Simulation summary

HSE06 run on chalcopyrite-type ZnGeP₂, Co-on-Zn substitution (Co_Zn), 1 in 8 finished: substitution energy = 0.1 eV
PBEsol run on Mg2HgS3 (space group Fdd2), Sb substituting for Hg, 1 in 4 finished: substitution energy = 1.6 eV
MACE-MPA-0 (machine-learned potential) run on tetragonal ZrS (space group P4/nmm, No. 129), Mg-on-Zr substitution (Mg_Zr), 1 in 16 finished: substitution energy = 0.7 eV
HSE06 run on monoclinic Mg₃Cd₂Zn₃O₈ (space group Pm, No. 6), Al-on-Zn substitution (Al_Zn) (site 3 of 3), 1 in 6 (remark: doubtful: it includes the strain energy of another functional's geometry) finished: substitution energy = -3.1 eV
PBEsol run on tetragonal VNi₂Zn (space group P4/mmm, No. 123), Cd-on-Zn substitution (Cd_Zn), 1 in 8 finished: substitution energy = 1.0 eV
r²SCAN run on monoclinic BaIrO₃ (space group C2/c, No. 15), Br-on-O substitution (Br_O) (site 5 of 5), 1 in 18 (remark: doubtful) finished: substitution energy = 2.9 eV
PBEsol run on cubic In₂O₃, Au-on-In substitution (Au_In) (site 1 of 2), 1 in 16 finished: substitution energy = 5.2 eV
MACE-MPA-0+D3(BJ) (machine-learned potential) run on monoclinic Cd₃Zn₂S₂Se₃ (space group Cm, No. 8), As-on-Se substitution (As_Se) (next to 1 Cd and 3 Zn), 1 in 9 finished: substitution energy = 1.5 eV